Simulation summary

HSE06 predicts that intermetallic TiAu2Sn in P4/mmm (remark: without LO-TO splitting) has a highest Γ-point phonon frequency of 225 cm⁻¹.
PBEsol predicts that intermetallic Ru2Al3 in I4/mmm ((110) biaxial strain, ε = -1.5%) (remark: without LO-TO splitting) has a highest Γ-point phonon frequency of 430 cm⁻¹.
PBEsol gives intermetallic MnFe2In in Fm-3m (remark: not the ground state; doubtful: the cells may be in different spin or electronic states, so their differences needn't come from the stated change; without LO-TO splitting) a highest Γ-point phonon frequency of 261 cm⁻¹.
PBEsol predicts that the indium gallium aluminum phosphide InGaAl2P4 in Cm ((001) biaxial strain, ε = -1.5%) (remark: without LO-TO splitting) has a highest Γ-point phonon frequency of 451 cm⁻¹.